Computed values

Compound & System & Functional & Remark & Ga-69 isotropic HFCC [MHz] & Gallium-69 principal hyperfine value of least magnitude [MHz] & Intermediate-magnitude principal value of the ⁶⁹Ga hyperfine tensor [MHz] & Largest-magnitude principal component of the gallium-69 hyperfine interaction [MHz] \\
\hline
amorphous Ga-Zn oxide (Ga:Zn = 5:1) & Ga atom (neighbours O at 1.83, 1.83, 1.85 and 1.91 Å; nearest metal Ga at 2.96 Å; 3.72 Å from the defect) at an O vacancy (charge +1; the missing O was bonded to 2 Ga and 1 Zn; nearest metals Ga at 1.6 Å, Ga at 1.7 Å, Zn at 2.2 Å, Ga at 2.9 Å and Ga at 3.2 Å) & DFT (r2SCAN) & not checked against measurements; a learned potential made the glass; this method's Ga and In couplings were 30 to 70% too small in two measured radicals; the isotropic part lacks core polarization; this form is never the stable one in HSE06 & 132 & 129 & 129 & 139 \\
low-density amorphous structure of InGaZnO$_{4}$ at 4.75 grams per cubic centimetre & Ga atom (neighbours O at 1.81, 1.84 and 1.85 Å; H at 1.82 Å; nearest metal Zn at 3.17 Å; 1.82 Å from the defect) with the most spin in its sphere at an O vacancy holding two H (charge +1; as H2; the missing O was bonded to 2 In, 1 Ga and 1 Zn; nearest metals Zn at 2.2 Å, Ga at 2.3 Å, In at 2.6 Å, In at 2.6 Å and Ga at 3.2 Å) & LAK on r²SCAN geometries & not checked against measurements; a learned potential made the glass; the isotropic part lacks core polarization; this form is never the stable one in HSE06 & 1507 & 1433 & 1436 & 1653 \\
Ga$_{2}$O$_{3}$ in the amorphous state & Ga atom (neighbours O at 1.80, 1.88, 1.90 and 1.94 Å; nearest metal Ga at 2.84 Å; 2.12 Å from the defect) at an O vacancy (charge +1; the missing O was bonded to 3 Ga; nearest metals Ga at 1.7 Å, Ga at 2.1 Å, Ga at 2.4 Å, Ga at 2.6 Å and Ga at 3.3 Å) & LAK on r²SCAN geometries & not checked against measurements; a learned potential made the glass; the isotropic part lacks core polarization; this form is never the stable one in HSE06 & 101 & 85.0 & 86.0 & 134 \\
a-In-Ga-O (cation ratio In:Ga = 1:5) & Ga atom (neighbours O at 1.88, 1.89, 1.97 and 2.02 Å; H at 1.68 Å; nearest metal Ga at 2.96 Å; 1.68 Å from the defect) at an O vacancy holding two H (charge +1; as two H on metals; the missing O was bonded to 1 In and 3 Ga; nearest metals Ga at 2.1 Å, Ga at 2.3 Å, In at 2.3 Å, Ga at 2.9 Å and In at 3.6 Å) & DFT (r2SCAN) & a learned potential made the glass; the structure isn't a minimum in HSE06; this method's Ga and In couplings were 30 to 70% too small in two measured radicals; the isotropic part lacks core polarization; this form is never the stable one in HSE06 & 32.0 & 27.5 & 29.4 & 39.0 \\
a-Ga-Zn-O (cation ratio Ga:Zn = 1:1) & Ga atom (neighbours O at 1.85, 1.86, 1.87 and 1.88 Å; nearest metal Zn at 3.00 Å; 4.25 Å from the defect) at an O vacancy (charge +1; the missing O was bonded to 2 Ga and 2 Zn; nearest metals Ga at 1.7 Å, Zn at 2.0 Å, Ga at 2.5 Å, Zn at 2.7 Å and Zn at 2.9 Å) & LAK on r²SCAN geometries & not checked against measurements; a learned potential made the glass; the isotropic part lacks core polarization; this form is never the stable one in HSE06 & 113 & 109 & 109 & 122 \\